c-elemental silicon, Pt_{Si}–Hᵢ center, total magnetic moment 0 μB for q = +1 and 1 μB for q = 0 by r2SCAN (remark: such barriers missed their lab check, and real ones can be far lower) → Marcus barrier for electron capture in charge state +1 0.62 eV
InGaZnO4 [P2/m], Os on Ga's site, with its cations ordered, net spin 2 μB at charge +1 and 3 μB at charge 0 by HSE06 (remark: a lower electronic state was found; from an extrapolated curve; such barriers missed their lab check, and real ones can be far lower) → Marcus barrier for electron capture in charge state +1 0.19 eV, Marcus barrier height for hole trapping at the defect with charge 0 0.55 eV
monoclinic hafnium(IV) oxide [P2₁/c], As_{O} defect, O site with Hf coordination number 4 and average bond distance 2.20 Å, supercell moment 0 μB for charge +5, 1 μB for charge +4, metastable atomic arrangement for charge +5 by DD-r2SCAN (remark: it has rearranged away from the named sites; one charge is never the lowest (negative U); an unsure charge correction; such barriers missed their lab check, and real ones can be far lower) → Marcus barrier for electron capture in charge state +5 0.61 eV
4H-carborundum, Va_{C}–Va_{C} center, hk configuration on C sites, total magnetic moment 1 μ_B for q = +3 and 0 μ_B for q = +2 by HISS (remark: the pair isn't bound at some charges; other motions may carry the capture; one vibration describes it poorly; such barriers missed their lab check, and real ones can be far lower) → Marcus barrier for electron capture in charge state +3 1.79 eV